AlN, substitutional Pd on the Al site (Pd_Al), spin state with total moment 2 μB for defect charge +1 and 3 μB for defect charge 0
functional: r2SCAN meta-GGA
remark: such barriers missed their lab check, and real ones can be far lower
classical hole capture barrier at charge 0 from the configuration coordinate diagram: 0.03 eV
hole capture barrier from Marcus theory (initial charge state 0): 0.01 eV

monoclinic ZrO2 [P21/c], substitutional Be on the Zr site (Be_Zr), total spin moment of 0 μB in the 0 charge state and 1 μB in the -1 charge state, with a metastable structure in the -1 charge state
functional: r2SCAN meta-GGA
remark: it has rearranged away from the named sites; the same atoms are lower as another defect; one charge is never the lowest (negative U); one vibration describes it poorly; the host also self-traps holes; from an extrapolated curve; such barriers missed their lab check, and real ones can be far lower
classical hole capture barrier at charge -1 from the configuration coordinate diagram: 0.68 eV
hole capture barrier from Marcus theory (initial charge state -1): 0.38 eV

β-Ga2O3 [C2/m], K on Ga's site, on the Ga site with 6 O neighbours at a mean 2.00 Å, net spin 1 μB at charge -1 and 0 μB at charge -2
functional: HISS
remark: one charge is never the lowest (negative U); such barriers missed their lab check, and real ones can be far lower
classical activation energy for electron capture at charge -1, from the CC diagram: 0.53 eV
electron capture barrier from Marcus theory (initial charge state -1): 0.61 eV

4H-SiC, pair made of substitutional vanadium on the Si site and an interstitial H atom, Si(k) site, total magnetization 1 μ_B (q = +1) and 2 μ_B (q = 0)
functional: HISS
remark: from an extrapolated curve; such barriers missed their lab check, and real ones can be far lower
classical hole capture barrier at charge 0 from the configuration coordinate diagram: 0.48 eV

GaAs, pair made of substitutional Zn on the Ga site and a missing As atom (Zn_Ga–V_As), total spin moment of 1 μB in the +1 charge state and 0 μB in the 0 charge state, with a metastable structure in the 0 charge state
functional: HSE06 hybrid DFT
remark: one charge is never the lowest (negative U); one vibration describes it poorly; such barriers missed their lab check, and real ones can be far lower
classical hole capture barrier at charge 0 from the configuration coordinate diagram: 0.18 eV

InGaZnO4 [P2/m], pair made of a Ga antisite on the Zn site and a missing In atom (Ga_Zn–V_In), ordered-cation cell, In site, coordination number 6 (O), d_avg = 2.19 Å, M = 2 μB (q = +2), M = 1 μB (q = +1)
functional: r2SCAN meta-GGA
remark: the same atoms are lower as another defect; one charge would lose its carrier to a band; from an extrapolated curve; such barriers missed their lab check, and real ones can be far lower
classical activation energy for electron capture at charge +2, from the CC diagram: 0.60 eV
electron capture barrier from Marcus theory (initial charge state +2): 0.89 eV
classical hole capture barrier at charge +1 from the configuration coordinate diagram: 0.20 eV
hole capture barrier from Marcus theory (initial charge state +1): 0.21 eV

h-BN [P63/mmc], Al on B's site, net spin 1 μB at charge -1 and 0 μB at charge -2
functional: HISS
remark: one charge is never the lowest (negative U); such barriers missed their lab check, and real ones can be far lower
classical activation energy for electron capture at charge -1, from the CC diagram: 0.10 eV
electron capture barrier from Marcus theory (initial charge state -1): 0.09 eV

wurtzite GaN [P63mc], B on Ga's site next to a vacancy of N, net spin 0 μB at charge +3 and 1 μB at charge +2
functional: r2SCAN meta-GGA
remark: one charge is never the lowest (negative U); from an extrapolated curve; such barriers missed their lab check, and real ones can be far lower
classical activation energy for electron capture at charge +3, from the CC diagram: 0.38 eV

HfZrO4 [Pc], pair made of substitutional F on the O site and an interstitial H atom (F_O–H_i), O position, neighbour shell 1 Hf + 2 Zr averaging 2.11 Å, spin moment 1 μB at q = +1, 0 μB at q = 0, metastable at q = +1
functional: r2SCAN meta-GGA
remark: one charge is never the lowest (negative U); the host also self-traps holes; from an extrapolated curve; such barriers missed their lab check, and real ones can be far lower
classical hole capture barrier at charge 0 from the configuration coordinate diagram: 0.01 eV
hole capture barrier from Marcus theory (initial charge state 0): 0.03 eV

beta-Si3N4 [P63/m], interstitial Ta atom (Ta_i), spin state with total moment 2 μB for defect charge +1 and 1 μB for defect charge 0
functional: DD-r2SCAN
remark: such barriers missed their lab check, and real ones can be far lower
classical activation energy for electron capture at charge +1, from the CC diagram: 1.84 eV
electron capture barrier from Marcus theory (initial charge state +1): 1.34 eV

zinc-blende InP [F-43m], Nb on In's site, net spin 0 μB at charge +2 and 1 μB at charge +1
functional: r2SCAN meta-GGA
remark: from an extrapolated curve; such barriers missed their lab check, and real ones can be far lower
classical activation energy for electron capture at charge +2, from the CC diagram: 1.02 eV

rutile TiO2 [P42/mnm], substitutional Pd on the Ti site (Pd_Ti), spin state with total moment 1 μB for defect charge -1 and 2 μB for defect charge -2
functional: HISS
remark: depends on the cell's size; the host also self-traps holes; from an extrapolated curve; such barriers missed their lab check, and real ones can be far lower
classical hole capture barrier at charge -2 from the configuration coordinate diagram: 0.24 eV

monoclinic HfO2 [P21/c], interstitial H next to interstitial O, net spin 1 μB at charge 0 and 0 μB at charge -1
functional: r2SCAN meta-GGA
remark: one charge is never the lowest (negative U); the host also self-traps holes; from an extrapolated curve; such barriers missed their lab check, and real ones can be far lower
classical hole capture barrier at charge -1 from the configuration coordinate diagram: 0.01 eV
hole capture barrier from Marcus theory (initial charge state -1): 0.03 eV

hexagonal La2O3 [P-3m1], Sn on La's site, net spin 0 μB at charge +1 and 1 μB at charge 0, in a metastable form at charge 0
functional: HISS
remark: one charge is never the lowest (negative U); one vibration describes it poorly; the host also self-traps holes; such barriers missed their lab check, and real ones can be far lower
classical hole capture barrier at charge 0 from the configuration coordinate diagram: 1.26 eV

alpha-Al2O3 [R-3c], substitutional vanadium on the Al site, spin state with total moment 1 μB for defect charge +1 and 2 μB for defect charge 0
functional: r2SCAN meta-GGA
remark: from an extrapolated curve; such barriers missed their lab check, and real ones can be far lower
classical hole capture barrier at charge 0 from the configuration coordinate diagram: 0.35 eV

bixbyite In2O3 [Ia-3], substitutional Ag on the In site (Ag_In), In site with 6 O ligands, mean bond length 2.18 Å, net spin moment 1 μB when the charge is +1 and 0 μB when it is 0, metastable geometry at charge 0
functional: HSE06 hybrid DFT
remark: a lower electronic state was found; such barriers missed their lab check, and real ones can be far lower
classical activation energy for electron capture at charge +1, from the CC diagram: 0.09 eV
electron capture barrier from Marcus theory (initial charge state +1): 0.13 eV

tetragonal SrTiO3, substitutional Ag on the Ti site (Ag_Ti), spin state with total moment 2 μB for defect charge -1 and 1 μB for defect charge -2
functional: DD-r2SCAN
remark: depends on the cell's size; may include a distortion of the host itself; from an extrapolated curve; such barriers missed their lab check, and real ones can be far lower
classical activation energy for electron capture at charge -1, from the CC diagram: 0.23 eV

Si, pair made of an Al substitutional and a Sn substitutional (Al_Si–Sn_Si), spin state with total moment 1 μB for defect charge 0 and 0 μB for defect charge -1
functional: HISS
remark: the pair isn't bound at some charges; from an extrapolated curve; such barriers missed their lab check, and real ones can be far lower
classical activation energy for electron capture at charge 0, from the CC diagram: 0.92 eV
classical hole capture barrier at charge -1 from the configuration coordinate diagram: 0.06 eV

ZnTe [F-43m], vacancy of Te, net spin 0 μB at charge +2 and 1 μB at charge +1
functional: DD-r2SCAN
remark: one charge is never the lowest (negative U); one vibration describes it poorly; from an extrapolated curve; such barriers missed their lab check, and real ones can be far lower
classical activation energy for electron capture at charge +2, from the CC diagram: 0.11 eV
classical hole capture barrier at charge +1 from the configuration coordinate diagram: 0.12 eV

wurtzite ZnO [P63mc], As on O's site, net spin 1 μB at charge +2 and 2 μB at charge +1, in a metastable form at charge +2
functional: r2SCAN meta-GGA
remark: one charge is never the lowest (negative U); one charge would lose its carrier to a band; from an extrapolated curve; such barriers missed their lab check, and real ones can be far lower
classical activation energy for electron capture at charge +2, from the CC diagram: 0.98 eV
electron capture barrier from Marcus theory (initial charge state +2): 0.81 eV
hole capture barrier from Marcus theory (initial charge state +1): 0.29 eV

cubic Y2O3 [Ia-3], substitutional Si on the Y site (Si_Y), Y site with 6 O ligands, mean bond length 2.28 Å, net spin moment 1 μB when the charge is 0 and 0 μB when it is -1, metastable geometry at charge 0
functional: r2SCAN meta-GGA
remark: it has rearranged away from the named sites; one charge is never the lowest (negative U); such barriers missed their lab check, and real ones can be far lower
classical activation energy for electron capture at charge 0, from the CC diagram: 0.01 eV
electron capture barrier from Marcus theory (initial charge state 0): 0.01 eV

MgO, substitutional Mn on the Mg site (Mn_Mg), spin state with total moment 4 μB for defect charge +1 and 5 μB for defect charge 0
functional: HSE06 hybrid DFT
remark: from an extrapolated curve; such barriers missed their lab check, and real ones can be far lower
classical hole capture barrier at charge 0 from the configuration coordinate diagram: 0.21 eV

Si2N2O [Cmc21], Bi on Si's site, net spin 0 μB at charge -1 and 1 μB at charge -2
functional: r2SCAN meta-GGA
remark: it has rearranged away from the named sites; one charge is never the lowest (negative U); such barriers missed their lab check, and real ones can be far lower
classical activation energy for electron capture at charge -1, from the CC diagram: 0.20 eV
electron capture barrier from Marcus theory (initial charge state -1): 0.18 eV

rhombohedral perovskite LaAlO3, substitutional Mg on the Al site (Mg_Al), spin state with total moment 1 μB for defect charge 0 and 0 μB for defect charge -1
functional: HISS
remark: such barriers missed their lab check, and real ones can be far lower
classical activation energy for electron capture at charge 0, from the CC diagram: 1.57 eV

ZnSe, Se antisite on the Zn site (Se_Zn), spin state with total moment 0 μB for defect charge 0 and 1 μB for defect charge -1
functional: HISS
remark: a lower electronic state was found; one vibration describes it poorly; such barriers missed their lab check, and real ones can be far lower
classical activation energy for electron capture at charge 0, from the CC diagram: 0.02 eV
electron capture barrier from Marcus theory (initial charge state 0): 0.02 eV
hole capture barrier from Marcus theory (initial charge state -1): 0.19 eV

C [Fd-3m], pair made of a Sn substitutional and a vacancy (Sn_C–V_C), spin state with total moment 1 μB for defect charge +1 and 2 μB for defect charge 0
functional: DD-r2SCAN
remark: from an extrapolated curve; such barriers missed their lab check, and real ones can be far lower
classical hole capture barrier at charge 0 from the configuration coordinate diagram: 2.47 eV

CdTe, substitutional Cu on the Cd site (Cu_Cd), spin state with total moment 1 μB for defect charge 0 and 0 μB for defect charge -1
functional: r2SCAN meta-GGA
remark: such barriers missed their lab check, and real ones can be far lower
classical activation energy for electron capture at charge 0, from the CC diagram: 1.41 eV
electron capture barrier from Marcus theory (initial charge state 0): 2.39 eV
hole capture barrier from Marcus theory (initial charge state -1): 0.07 eV

rutile SnO2 [P42/mnm], substitutional Pd on the Sn site (Pd_Sn), spin state with total moment 1 μB for defect charge +1 and 0 μB for defect charge 0
functional: DD-r2SCAN
remark: the carrier changes its orbital on the way; from an extrapolated curve; such barriers missed their lab check, and real ones can be far lower
classical hole capture barrier at charge 0 from the configuration coordinate diagram: 0.01 eV